First-principles data

Calculations on trigonal AgSbTeO6 (P-31c, #163) with r2SCAN yield a conduction-band effective mass of 0.35 m₀.

Calculations on CsTlNiBr6 (P312) with r2SCAN+U+rVV10 yield an occupation n_5p per Cs atom of 6.0, a cesium 5p band centre (filled states only, valence band top at zero) of -6.79 eV, an occupation n_6s per Tl atom of 1.1, a thallium 6s band centre (filled states only, valence band top at zero) of -5.64 eV, an occupation n_6p per Tl atom of 1.4 and an occupation n_3d per Ni atom of 8.3.

Calculations on half-Heusler NbIrGe (F-43m) with HSE06 yield a theoretical direct band gap of 1.96 eV, a theoretical energy gap including spin-orbit interaction of 1.27 eV and a theoretical direct band gap with SOC of 1.86 eV.

With r2SCAN, we obtain for monoclinic ThNa2K2O4 (C2/m, #12) an EFG Vzz (K) of 3.80 ×10²¹ V/m², an asymmetry parameter of the electric field gradient at K of 0.42, an unsigned quadrupole coupling constant (QCC) of K of 5.54 MHz, a highest zero-field quadrupole resonance frequency of the K nuclei of 2.85 MHz, an EFG Vzz (Na) of -1.65 ×10²¹ V/m² and an asymmetry parameter of the electric field gradient at Na of 0.95.

With r2SCAN, we obtain for rhombohedral In2Mg7La3 (R-3m, #166) a volume per atom of 27.2 Å^3/atom.

Calculations on orthorhombic PtRhRu (Imm2, #44) with r2SCAN yield a density of electronic states at εF of 1.06 per eV per atom.

With r2SCAN, we obtain for tetragonal K3O3N (I4cm, #108) a m*_DOS (electrons) of 16 m₀, a conduction-band effective DOS at 300 K of 1.5e+21 per cm³, a spacing of the two lowest CBs of 0.00 eV, an effective mass of holes of 2.1 m₀, a valence-band density-of-states effective mass of 3.7 m₀ and an effective valence band density of states (300 K) of 1.8e+20 per cm³.

With r2SCAN with spin–orbit coupling, we obtain for monoclinic Ag2SrSiSe2S2 (C2, #5) a VB spin splitting of 0.00 meV, a linear-in-k valence-band spin-splitting parameter of 0.06 eV Å, a conduction band spin-splitting energy of 0.00 meV and a k-linear conduction-band spin-splitting coefficient of 0.05 eV Å.

Calculations on orthorhombic HfAsS (Immm, #71) with r2SCAN yield an average interband ε₂ between 800 and 2500 nm of 9.3.

With r2SCAN with spin–orbit coupling, we obtain for K2Tl2OsO6 (C2/m) a VB spin splitting of 0.00 meV, a linear-in-k valence-band spin-splitting parameter of 0.00 eV Å, a conduction band spin-splitting energy of 0.00 meV and a k-linear conduction-band spin-splitting coefficient of 0.00 eV Å.

With r2SCAN, we obtain for ZrZnGe (P4/nmm) a mean Bader effective charge QB of Zr of 1.32 e, a mean Bader effective charge QB of Zn of -0.01 e and a mean Bader effective charge QB of Ge of -1.31 e.

Calculations on tetragonal Pt2BaS3 (P41212, #92) with r2SCAN yield a ΔE(VB1–VB2) of 0.04 eV.

Calculations on Ba5Al6 (P-6m2) with r2SCAN yield a volume per atom of 32.7 Å^3/atom.

Calculations on cubic Mn2Hg2SF6 (Fd-3m, #227) with HSE06 yield a theoretical direct band gap of 1.23 eV and a theoretical energy gap including spin-orbit interaction of 1.23 eV.

With r2SCAN+rVV10, we obtain for tetragonal Yb2Cs2SbP (P4mm, #99) an interband ε2 at 3 eV of 6.8 and an interband ε2 at 5 eV of 5.5.

Calculations on La7Ru2Ga2 (Imm2) with r2SCAN yield an unscreened Drude plasma energy of 1.52 eV, an unscreened plasma energy (minimum over polarisation directions) of 1.09 eV, a lowest-energy plasmon of 11.43 eV, a Q_LSP (−ε′/ε″) at 633 nm of 0.05, an opaque-surface solar absorptance α_sol of 40 % and a visible transmittance T_vis at a film thickness of 10 nm of 18 %.

Calculations on rhombohedral PdCoFe6 (R-3m, #166) with r2SCAN yield an interband ε2 at 3 eV of 15 and an interband ε2 at 5 eV of 5.6.

With r2SCAN, we obtain for orthorhombic Pt2NiMg (Cmmm, #65) a ρλ along the worst axis of 10.3 ×10⁻¹⁶ Ω m² and a spin polarisation of the current of 21 %.

Calculations on MgZrMn4 (F-43m) with r2SCAN yield a volume-normalised absorption cross-section of a small spherical particle in water over 400–700 nm of 16 μm²/μm³ and a volume-normalised absorption cross-section of a small spherical particle in water over 700–1350 nm of 4.5 μm²/μm³.

With r2SCAN+U, we obtain for Rb2InNpCl6 (P21/c) a valence band edge splitting ΔEv between spin channels of 0.89 eV and an energy separation between the spin-up and spin-down conduction band minima of 0.48 eV.

With r2SCAN, we obtain for trigonal Zr4Mg2CN (P-3m1, #164) a bulk modulus of 100 GPa.

Calculations on orthorhombic SnCo2Hf2 (Cmmm, #65) with r2SCAN yield an enthalpy of formation of -0.34 eV atom⁻¹.

Calculations on orthorhombic Pt3Sc2Si5 (Ibam, #72) with r2SCAN yield an unscreened Drude plasma energy of 2.62 eV, an unscreened plasma energy (minimum over polarisation directions) of 1.88 eV, a lowest-energy plasmon of 19.11 eV, an opaque-surface solar absorptance α_sol of 47 %, a visible transmittance T_vis at a film thickness of 10 nm of 23 % and a hyperbolic window width of 0.00 eV.

With r2SCAN+rVV10, we obtain for RbUI2Br8 (P-1) a maximum local spin magnetic moment μ_spin within a sphere of 1.20 Bohr magnetons.